Within DFT-HSE06, the (10-10) surface of SrNiSi2 in R-3m (4.5 Å film) is found to have a calculated band gap of 0.00 eV.
KCN6O2 in P-1 was studied in DFT-PBEsol, where its calculated band gap equals 2.84 eV.
Within DFT-HSE06, a (100) film of Pd7Ni5 (about 11 Å thick, with Au for the outermost Ni) is found to have a calculated band gap of 0.00 eV.
Within sX-LDA, HgIn4Sb4Te in No. 8 is found to have a calculated band gap of 0.00 eV.
Within DFT-HSE06, the (10-10) facet of La3CoGa3Ge2 in No. 189 (6.2 Å film) is found to have a calculated band gap of 0.00 eV.
Within r²SCAN+D3(BJ)-ATM, GaAl2As2Sb in No. 44 is found to have a calculated band gap of 1.35 eV.
Ca6Ir6Al2Ga in No. 71 was studied in DFT-r2SCAN, where its calculated band gap equals 0.00 eV.
The (110) facet of B2 ScIr (9.0 Å film) was studied in r²SCAN+rVV10, where its calculated band gap equals 0.00 eV.